| crystal | space group | case | theory | remark | work function φ [eV] |
|---|---|---|---|---|---|
| RhCo (0 0 1) surface | P2/m | 6.3 Å film | GGA-PBEsol | - | 5.13 |
| RhPt3 (1 1 0) surface | P4/mmm | 5.8 Å film | r²SCAN | - | 5.57 |
| ordered YCuGe0.5Sn0.5 (11-20) surface | P3m1 | 6.5 Å film | r²SCAN | - | 4.15 |
| WSi2C3 (0 1 0) surface | Imm2 | 14.3 Å film | r²SCAN+SOC | - | 5.33 |
| TiNbGe (0 0 1) surface | I4/mmm | 14.2 Å film | HSE | - | 3.58 |
| ScZnIn2 | - | (001) film, about 7 Å thick ({0001} on the underlying hexagonal axes), with Mg for the outermost In | HSE | - | 3.73 |
| SrCaRhGa | R3m | (11-20) surface, 8.5 Å film | GGA-PBEsol | - | 3.12 |
| V5RhPt4 (1 1 0) surface | P4/mmm | 5.7 Å film | optB88-vdW | - | 4.93 |
| MgRhSb (1 1 0) surface | F-43m | 13.1 Å film | r²SCAN+SOC | - | 4.18 |
| MoNi2Si2 (1 0 0) surface | P4/mbm | 13.4 Å film | HSE | - | 5.25 |
| CaZn2Si2 (1 0 0) surface | I4/mmm | 8.3 Å film | LDA | - | 3.92 |
| Al5P3As2 | C2 | (100) surface, 4.4 Å film | r²SCAN | - | 4.83 |
| SrMg5In6 | - | (010) film, about 7 Å thick ({110} on the underlying tetragonal axes), with Ga for the outermost In | GGA-PBEsol | - | 3.80 |
| CaMg3Zn (0 1 0) surface | P21/m | 6.4 Å film | r²SCAN+D3(BJ) | - | 3.29 |
| Pd4Cu5 | I4/mmm | (110) surface, 22.6 Å film | r²SCAN+rVV10 | - | 4.86 |
| Ru4AuAl5 (1 1 0) surface | P4/mmm | 6.4 Å film | GGA-PBEsol | - | 4.87 |
| Pt6Ni2Al (1 0 0) surface | C2/m | 8.1 Å film | GGA-PBEsol | - | 5.09 |
| CaY2Ru (1 1 0) surface | P4/mmm | 12.0 Å film | GGA-PBEsol | - | 3.14 |
| LaRhSi2 (0 0 1) surface | Cmcm | 8.4 Å film | r²SCAN | - | 3.85 |
| In2PSb | P-3m1 | (10-10) surface, 6.9 Å film | TM | - | 4.00 |
| VS (vanadium(II) sulfide) | P-6m2 | (11-20)-oriented surface, 10.9 Å film | r²SCAN | doubtful | 3.92 |
| WRu2 (0 0 1) surface | I41/amd | 5.9 Å film | HSE | - | 4.98 |
| Cr2CoB2 | P4/mbm | (101) surface, 5.2 Å film | GGA-PBEsol | doubtful | 4.43 |
| AlB7N4P4 | Cm | 2D sheet, 2 layers | r²SCAN+D4 | doubtful: the k-mesh, or the interpolation on it, may be too coarse | 5.22 |
| AuAgIn4 (1 0 1) surface | P4/mmm | 15.1 Å film | GGA-PBEsol | - | 4.08 |
| CsCl-type HfRu (1 1 0) surface | - | 18.1 Å film | GGA-PBEsol | - | 4.39 |
| In3Se2S2 (0 0 1) surface | C2/m | 19.9 Å film | GGA-PBEsol | - | 4.63 |
| TaMn (1 1 0) surface | Pm-3m | 10.7 Å film | r²SCAN | - | 4.74 |
| Pt3Cu4 (1 0 0) surface | C2/m | 15.6 Å film | GGA-PBEsol | - | 4.97 |
| SrIrBN (1 0 0) surface | P4/nmm | 5.6 Å film | r²SCAN | - | 3.55 |
| TiRh5Zn2 | I4/mmm | (100) surface, 9.8 Å film | BEEF-vdW | - | 4.97 |
| YScPd (10-10) surface | P-62m | 18.3 Å film | HSE | - | 2.75 |